| compound | symmetry | system | method | remark | result |
|---|---|---|---|---|---|
| Si-H bond breaking by aqueous HF₂⁻ etchant on silicon (Si(SiH₃)(OH)₂-H cluster model) | - | 1 M etchant, 3 more waters treated explicitly, associative channel | ωB97M-V/C-PCM//B3LYP-D4 | this method missed its lab check | ΔG‡(25 °C, largest rise from reactants or any earlier minimum) 49.7 kJ mol⁻¹; per-bond log10 TST rate (rate in s⁻¹) for 1 M etchant at T = 25 °C 4.1 |
| NbSe₃ | #11 | geometry optimized at the r²SCAN level, axis convention b < a < c | hybrid DFT (HSE06) | without dispersion, so weakly bound layers or chains may lie too far apart | ratio λ/⟨σ⟩ of mean free path to direction-averaged conductivity (constant λ) 71.8 ×10⁻¹⁶ Ω m² |
| monoclinic (P21/c) ZrO₂ with Gd on 12.5% and Ti on 6.25% of cation sites and compensating vacancies on 3.12% of O sites | - | zero stress, one Zr₂₆Gd₄Ti₂O₆₂ special quasirandom structure (SQS) | r2SCAN+rVV10 | - | mass per unit volume 5.985 g/cm3; effective polar optical phonon frequency 322 cm-1 |
| MoSi₂(101̄1) surface reaction SiBrI₂* → SiI₂* + Br* (hexagonal crystal structure, Si-terminated slab) | - | - | rev-vdW-DF2 | this method missed its lab check; the surface itself rearranges | forward barrier Ea,fwd, referenced to the adsorbed reactant 0.32 eV |
| surface step HCOOH* + I* → HCOO* + HI* on the (111) face of molybdenum | - | - | harmonic transition-state theory on optB88-vdW//rev-vdW-DF2 | the same calculation in rev-vdW-DF2 missed its lab check on barriers | common logarithm of the rate constant of the forward reaction in s⁻¹ per site, at 200 °C and unit coverages -1.7; common logarithm of the rate constant of the forward reaction in s⁻¹ per site, at 300 °C and unit coverages 0.9; common logarithm of the rate constant of the forward reaction in s⁻¹ per site, at 400 °C and unit coverages 2.6; log10(k_rev/s⁻¹) at 300 °C, per site at unit coverages 11.7 |
| SiH3SiH2SiH2 adsorbed on Si-terminated NbSi2(10-12) | - | - | r2SCAN+rVV10//rev-vdW-DF2 | the same calculation in rev-vdW-DF2 missed its lab check; some starts fell apart, so it may be short-lived | ΔEf [SiH₄(g)/H₂(g) reference] -1.75 eV |
| a-Si₂N₂O (NH₂: 1.7 nm⁻², OH: 3.4 nm⁻², NH: 3.4 nm⁻²) | - | reaction N-H* + SiHCl3 → N-SiHCl2* + HCl, 1.18 nm² of surface per supercell | optB88-vdW//r2SCAN+rVV10 | r2SCAN+rVV10 missed its lab check on barriers; its edge-sharing tetrahedra may be unusually reactive; one patch of a glass that a learned potential made; the slab has a lower form | transition-state energy referenced to the reactants at infinite separation -0.10 eV |
| Rh(cod)Cp adsorbed on Rh(111) precovered with 7.6 O per nm² | - | 1.57 nm² cell, cod: 1,5-cyclooctadiene | rev-vdW-DF2 | this method missed its lab check on clean surfaces; the search may have missed a lower arrangement of the layer | formation energy (against Rh(cod)Cp(g)) -1.27 eV; ΔΔE_ads vs. clean surface (positive = weaker binding) 0.28 eV |
| Ga vacancy near the interface of Al2O3 on GaN(0001) | - | depth 3.4 Å in GaN, interface 1 = Ga-polar (0001) GaN meeting Al₂O₃, 4 N nearest neighbours | hybrid DFT (HSE06) | one site in one model; a metastable level; the defect moves or rebonds away from this site; includes a wider rearrangement of the stack; not converged with the cell's size; this method missed its lab check | E(+2/+1) − EV, with EV of GaN 3.05 eV; E_CBM(GaN) − ε(+2/+1) 0.16 eV; ε(+2/+1) − E_VBM, a-Al₂O₃ 3.44 eV; thermodynamic transition level (+2/+1), energy below the conduction band minimum of amorphous Al₂O₃ 2.00 eV |
| gas-phase oxidative addition of Si₂H₆ to Ru(CO)₃ to form Ru(SiH₃)₂(CO)₃ | - | - | CCSD(T)//ωB97X-D3(BJ) | the same calculation in ωB97M-V missed its lab check on transition metals' reaction enthalpies | enthalpy of reaction at 298 K -201.9 kJ mol⁻¹ |
| AlHMe2 adsorbed on amorphous SiO2 with 4.1 OH per nm² | - | coverage 0.69 per nm², reacted: split into AlC2H6 (on O) and H (on Si), 1 Al-H bond opened | HSE06-D3//r2SCAN+rVV10 | the same calculation in r2SCAN+rVV10 missed its lab check; one small patch, and a learned potential made the glass; counts from the monomer, though the vapour can be largely dimers; the surface is metastable, as it has a lower form; other products may be lower | reactive chemisorption energy, gas-phase reference (negative = exothermic) -2.17 eV |
| Mo native oxide, modeled as a-MoO₃ with 4.1 OH/nm² | - | reaction O-H* + Ru(acac)3 → O-Ru(acac)2* + Hacac (Ru(acac)3 = tris(acetylacetonato)ruthenium), 1.46 nm² of surface per supercell | rev-vdW-DF2//r2SCAN+rVV10 | r2SCAN+rVV10 missed its lab check on barriers; an electron probably moves on adsorption; from a constrained structure, not a true saddle; one patch of a glass that a learned potential made; the adsorbed molecule is an ion | surface reaction barrier starting from the adsorbed state 0.94 eV |
| gas-phase ion-pair formation e⁻ + nHexNH2 → CH3CH2CH2CH2CH2CH2⁺ (rearranged) + NH2⁻ + e⁻ | - | parent molecule: hexylamine | r2SCAN-D4//ωB97X-D3(BJ) | not checked against measurements | 0 K thermochemical limit for the reaction 9.62 eV |
| monoclinic Ga₂O₃ | - | W_Ga defect, charge +2, spin 1/2, on the Ga site with 6 O at a mean 2.00 Å, about Cs symmetry, nucleus: O with 3 Ga at 1.91 to 2.12 Å and 1 W at 2.07 Å, 2.07 Å from the atom with the most spin, mean of 2 alike | hybrid DFT (HSE06) | - | isotropic ¹⁷O hyperfine constant A_iso -0.44 MHz; ¹⁷O dipolar hyperfine coupling T (A∥ = a_iso + 2T) -3.82 MHz; ¹⁷O CQ -2.19 MHz; EFG asymmetry (Vxx − Vyy)/Vzz 0.35; net spin within the atom's Voronoi cell 0.037 electrons; p contribution to the site's PAW-sphere spin magnetisation 0.007 electrons |
| SiHCl3 adsorbed on Co/Si-terminated CoSi2(110) | - | - | rev-vdW-DF2 | this method missed its lab check; some starts fell apart, so it may be short-lived | energy of adsorption (negative = exothermic) -0.43 eV; formation energy relative to HCl(g), SiH₄(g) and H₂(g) -2.85 eV |
| Ba-substituted polar orthorhombic HfO₂ with Ba on 3.12% of cation sites and 1.56% of the O sites vacant to compensate it | - | σ = 0, one Hf₃₁BaO₆₃ SQS supercell, coherent polarization reversal with polar/spacer layer exchange | HSE06 on r2SCAN+rVV10 geometries | not checked against measurements; may be too low, as this method's own top may lie elsewhere; another path to the same state is lower | transition-state energy for polarization switching, relative to the initial polar state 56.1 meV per formula unit |
| reactant complex of the gas-phase reaction Si(CH3)3(N(CH3)2) + Si(OH)3(Si(OH)3) → Si(CH3)3(Si(OH)3) + Si(OH)3(N(CH3)2) | - | singlet; second reactant: a molecular model of an oxygen vacancy, which is an Si-Si bond; surface modeled: silica | ωB97X-D3(BJ) | - | separation of the silicon and nitrogen atoms between which the reaction forms a bond 3.68 Å; Si–N Mayer BO (bond made in the reaction) 0.00 |
| Pca2_1 Hf₀.₅Zr₀.₅O₂ (101) slab in vacuum (5 cation layers) | - | P ∥ c, alternating Hf/Zr planes, unpassivated | HSE06 on r2SCAN+rVV10 geometries | this method missed its lab check; it may have no barrier to the lower form; only metastable; the k-mesh can miss a band edge | bulk-referenced ionization potential of the positively polarized surface 6.91 eV; ionisation energy from the bulk band edge (polarisation's negative face) 8.00 eV |
| an isolated pair of neutral Mn and Cd atoms | - | lowest electronic state found, classical scattering by the repulsive part of the potential, by centre-of-mass energy | scalar-relativistic PBE0 | not checked against measurements | momentum-transfer cross section at 100 eV 4.36 Å²; momentum-transfer cross section at 300 eV 2.61 Å²; momentum-transfer cross section at 1000 eV 1.41 Å²; momentum-transfer cross section at 3000 eV 0.752 Å² |
| an O vacancy near the interface of amorphous HfO2 on amorphous InGaZn4O7 | - | 3.1 Å into the amorphous HfO2 from interface 2, at a site bonded to 3 Hf + 1 Zn | TASK | one site in one model; shallow levels aren't counted; a nearby site is lower; a lower state of another sort isn't counted; a lower structure may be missing | stable defect charge from VBM to CBM of amorphous InGaZn₄O₇ 2 e |
| Pt | #225 | suspended (111)-oriented film, 4.07 nm in thickness,, decomposed using atomic-sphere projections, conduction along [101̄] at 300 K, film of 18 atomic planes | DFT (PBEsol) | - | fraction of the ballistic conductance carried by layer 7 from the top 5.6 %; fraction of the ballistic conductance carried by layer 8 from the top 5.6 %; fraction of the ballistic conductance carried by layer 9 from the top 5.5 %; fraction of the ballistic conductance carried by layer 10 from the top 5.5 %; fraction of the ballistic conductance carried by layer 11 from the top 5.6 %; fraction of the ballistic conductance carried by layer 12 from the top 5.6 % |
| clean surface of InGaZnO₄ in the amorphous phase | - | Cl atom (bonded to Si; one of 2 alike) of intact adsorbed SiHCl3, at a coverage of 0.86/nm² | PBEsol ΔSCF on r2SCAN+rVV10 geometries | its lab check passed, but had no case like this; one small patch, and a learned potential made the glass; partly dissociated, with a bond stretched by over 18%; at best metastable, as a reacted form is lower | Cl 2p3/2 XPS binding energy referred to the vacuum level of the surface before adsorption and calibrated to a single measured peak 205.70 eV |
| B replacing Al at the 180° (101̄0) DW in wurtzite-phase AlN | - | zigzag wall with the IDB* structure, biaxial strain ⊥ c = +4%, q = 0, wall area 94 Å²/defect | LDA on r2SCAN+rVV10 geometries | not checked against measurements | defect–domain-wall binding energy (positive = attractive) 0.063 eV; absolute value of the defect energy difference between the two domains 0.000 eV |
| gas-phase dissociative ionization e⁻ + MoEtCl3 → MoCl3⁺ + C2H5 + 2 e⁻ | - | - | CCSD(T)//ωB97X-D3(BJ) | not checked against measurements | 0 K thermochemical limit for the reaction 11.19 eV |
| chlorine incorporated in place of oxygen in an amorphous In-Ga-O network (In-to-Ga ratio of 1 to 2) | - | averaged over sites, EF = CBM, ½Cl₂ and ½O₂ references | HSE06 (relaxed in HSE06) | a learned potential made the glass; not checked against measurements | energy of formation for charge state +1 2.21 eV |
| H diffusion along the (101̄1)[12̄10] symmetric tilt grain boundary in hcp Ru | - | - | DFT (r2SCAN) | this method missed its lab check | activation energy Q for diffusion parallel to [12̄10], incl. any defect formation 0.38 eV; activation energy Q for diffusion parallel to [101̄2̄], incl. any defect formation 0.68 eV; minimum activation energy over directions, referenced to bulk diffusion -0.14 eV; lowest grain-boundary diffusion activation energy relative to bulk, including the segregation energy -0.20 eV |
| amorphous In-Ga-Zn-O (In:Ga:Zn = 1:1:2) | - | Ga atom (bonded to 4 O at 1.83 to 1.89 Å), melt-quench model no. 5, without defects | DFT (r2SCAN) | such values missed their lab check; a learned potential made the glass | C_Q (e²qQ/h) of ⁷¹Ga -20.8 MHz; electric-field-gradient (EFG) asymmetry η 0.48 |
| amorphous In-Ga oxide (In:Ga = 1:1) | - | Ga atom (bonded to 6 O at 1.93 to 2.08 Å), defect-free, quenched sample 1 | DFT (r2SCAN) | such values missed their lab check; a learned potential made the glass | C_Q (e²qQ/h) of ⁷¹Ga -13.9 MHz; electric-field-gradient (EFG) asymmetry η 0.81 |
| Sn_Ga+F near the a-SiO₂/a-InGaZnO₄ interface (model 2) | - | in the amorphous InGaZnO₄, 3.9 Å away from interface 1 | hybrid DFT (HSE06) | one site in one model; not checked against measurements | binding energy relative to interstitial F 7.0 Å into amorphous InGaZnO₄, bound positive, Fermi level at the amorphous InGaZnO₄ valence band edge -3.20 eV; binding energy relative to interstitial F 7.0 Å into amorphous InGaZnO₄, bound positive, midgap Fermi level of amorphous InGaZnO₄ -0.12 eV; binding energy relative to interstitial F 7.0 Å into amorphous InGaZnO₄, bound positive, Fermi level at the amorphous InGaZnO₄ conduction band edge -0.12 eV |
| the reaction 6 RuSi(s) + Ru3(CO)12(g) → 6 SiO2(s) + 9 Ru(s) + 12 C(s) | - | - | RPBE//rev-vdW-DF2 | this method missed its lab check, putting depositions too far uphill | reaction energy without zero-point or thermal corrections -20.37 eV; ΔrG at 200 °C, pi = 1 bar for every gas -16.85 eV; ΔrG at 300 °C, pi = 1 bar for every gas -16.18 eV; ΔrG at 400 °C, pi = 1 bar for every gas -15.48 eV |
| single gas-phase pair of neutral Ta atoms | - | putative electronic ground state | scalar-relativistic r2SCAN | - | E(HOMO) at a distance of 1.5 Å -3.04 eV; E(HOMO) at a distance of 1.6 Å -3.82 eV; E(HOMO) at a distance of 1.8 Å -4.00 eV; E(HOMO) at a distance of 2 Å -4.03 eV |
| undercoordinated In with one dangling bond, two bonds to P and one to O near the interface of HfO₂-capped, In-terminated InP(001) | - | 0.9 Å into the InP from interface 2, the lower cation-terminated (001) face of InP against HfO2, total charge +1, reaction: In-H + H in a bond of the channel → bare In + H2 | r2SCAN + harmonic transition-state theory | one path at one site in one model; the bonds that change differ from those named; the products have a lower arrangement; only H's modes are counted; no tunnelling; not checked against measurements | KIE (kH/kD) of the reverse reaction at 125 °C 4.0; KIE (kH/kD) of the reverse reaction at 400 °C 2.7 |